DFT results

Crystal & Space group & Functional & dS/dΩ of the strongest Raman line with ω > 50 cm⁻¹ (HSE06) [10⁻⁹ per cm and steradian] & HSE06-calculated total Raman efficiency S_tot for shifts above 50 cm⁻¹ without LO lines [10⁻⁹ per cm and steradian] & Fraction of the total integrated Raman intensity in the strongest peak (HSE06) [%] & Highest Γ-point phonon frequency without LO–TO splitting (HSE06) [cm⁻¹] \\
\hline
InSbSeS2 & R3m & HSE06+D3 & 12925.2 & 45466.9 & 28 & 297 \\
BaLa2ZnS5 & I4/mcm & HSE & 93.9 & 468.2 & 20 & 374 \\